Calculated properties

Compound  Case  Method  Remark  Arrhenius activation energy Ea,des for desorption of the intact molecule, T = 250 °C [eV]  log10(A_des / s⁻¹) for molecular desorption at 250 °C  log10 of the first-order rate constant for molecular desorption in s⁻¹ at 150 °C  log10 of the first-order rate constant for molecular desorption in s⁻¹ at 250 °C  log10 of the first-order rate constant for molecular desorption in s⁻¹ at 350 °C  log10 of the first-order rate constant for molecular desorption in s⁻¹ at 450 °C
hydroxylated monoclinic HfO2(-111), with 2.3 terminal OH and 2.3 bridging OH per nm²  RuO4 adsorbed, 1.31 nm² cell  transition-state theory on r²SCAN+rVV10  not checked against measurements  1.41  17.8  0.9  4.2  6.3  7.9